r2SCAN+rVV10 predicts that a shorted metal-ferroelectric-metal structure of Pca2_1 Hf₀.₅Zr₀.₅O₂(001) with Mo(110) as top and bottom electrodes (8 cation planes thick, ordered alloy, bcc Mo strained to fit the film, abrupt single-domain model, polarization counted from cubic fluorite, polarized from bottom to top, with one added O atom between cation planes 1 and 2 from the bottom, one per 79 Å², neutral cell, planes counted from the interface that the polarization points away from) (remark: not checked against measurements; the defect may be spread over several sites) has a layer-resolved density of states at EF for cation layer 1 of 0.072 per eV per cation, a layer-resolved density of states at EF for cation layer 2 of 0.0040 per eV per cation, a layer-resolved density of states at EF for cation layer 3 of 0.00019 per eV per cation, a layer-resolved density of states at EF for cation layer 4 of 1.8e-05 per eV per cation, a layer-resolved density of states at EF for cation layer 5 of 4.6e-05 per eV per cation and a layer-resolved density of states at EF for cation layer 6 of 0.00064 per eV per cation.